First-principles data

Crystal; Space group; Case; Theory; Maximum local spin moment [Bohr magnetons]
stibivanite (Sb2VO5); C2/c; spins ferromagnetic; LAK; 1.053
FeS6F2; P-1; spins ferromagnetic; HSE06; 3.669